DFT results

* OH-terminated amorphous HfO2 (6.7 OH nm⁻²), reaction O-[C3H9Si]* + ZrCl4 → O-ZrCl3* + [C3H9Si]Cl at a full inhibitor layer of (dimethylamino)trimethylsilane (bound by SiMe3(NMe2) + H* → SiC3H9* + C2H7N; 2.5 per nm²), less one molecule per cell,, 1.19 nm² surface unit cell, gas-phase pressure of 10 Pa: transition-state theory on r2SCAN+rVV10 (remark: not checked against measurements; one patch of a glass that a learned potential made; with estimated vibrations) lg(r_net / s⁻¹) per site, competing pathways excluded, T = 150 °C -14.5, lg(r_net / s⁻¹) per site, competing pathways excluded, T = 250 °C -9.2, lg(r_net / s⁻¹) per site, competing pathways excluded, T = 350 °C -5.6